Simulation summary

r2SCAN+rVV10 run on monoclinic scandium(III) sulfide (No. 11) finished: volume = 21.5 A^3/atom